- Si(111), with one F on each top Si atom, etch step (*Si)3Si• + PF5(g) → (*Si)3SiF + PF4(g) (the dangling bond taking F from PF5), 1.15 nm² cell: HSE06-D3(BJ)//r²SCAN+rVV10 with a ωB97M-V cluster correction (remark: not checked against measurements; a structure isn't fully relaxed) energy of adsorption before the reaction step (negative if bound) -0.22 eV, E_rxn, isolated reactants to isolated products -0.09 eV, energy of the adsorbed products relative to the separated reactants, before desorption -0.27 eV
- α-cristobalite SiO2(101) with 4.9 single silanols per nm², reaction Y-O-H* + SiMe3(NMe2) → Y-O-SiMe3* + HNMe2 (next cycle's ligand exchange; following O-H* + YCp3 → O-Y(C5H5)2* + CpH and then O-Y(C5H5)2* + H2O → O-Y(C5H5)(OH)* + CpH and then O-Y(C5H5)(OH)* + H2O → O-Y(OH)2* + CpH; the grafted Y is bonded to three O and one OH of the surface), 1.63 nm² cell: rev-vdW-DF2//r²SCAN+rVV10 (remark: not checked against measurements; a surface group had already gained or lost an atom, unlike in the equation; the reference surface relaxed to a lower form; the starting fragment isn't quite the equation's) energy change on reactant adsorption (adsorbed minus separated) -0.81 eV, E(separated products) − E(separated reactants) -0.85 eV, net energy change from isolated reactants to isolated products at the most favorable site examined -0.98 eV, energy of reaction with all products still adsorbed, relative to the isolated reactants -1.15 eV, volatile by-product desorption energy 0.30 eV
- germanium (100) surface in the 2×1 reconstruction with one fluorine atom at each end of every dimer, etch step F2(g) → F (on a further Ge and a further Ge) + F (on the site's own Ge), with the surface's Ge-Ge parted (the first reaction of F2 near the Ge-Ge back bond of (*Ge)GeF3; once the site has reacted with 2 F2), cell area 1.28 nm²: HSE06-D3(BJ)//r²SCAN+rVV10 (remark: not checked against measurements) energy change on adsorption of the intact reactant (negative if bound) 0.00 eV, reaction energy from separated reactants to product -4.64 eV
- amorphous Si3N4 with 4.3 × 10¹⁴ F/cm² and 4.3 × 10¹⁴ NH/cm², etch step (*N)3SiF + FNO(g) → (*N)2SiF2 + *N(NO) (FNO breaking the Si-N back bond), Si center, neighbors before reaction F (1.58 Å), N (1.73 Å), N (1.77 Å) and N (1.80 Å), scission of the 1.77 Å bond, 1.16 nm² cell: r²SCAN+rVV10 (remark: not checked against measurements; one patch of a glass that a learned potential made; one site of one small amorphous model; the surface is metastable, as it has a lower form) energy change on adsorption of the intact reactant (negative if bound) -0.48 eV, ΔE_rxn (separated reactants → product, best site found) -1.62 eV
- bare monoclinic HfO2(-111), ligand transfer O* + GeF4 → O-GeF3* + F*, which hands F to a top Hf atom (originally bonded to 6 O), 1.31 nm² cell: rev-vdW-DF2//r²SCAN+rVV10 (remark: not checked against measurements) energy of adsorption before the reaction step (negative if bound) -2.25 eV, reaction energy from the separated reactants to the product -2.26 eV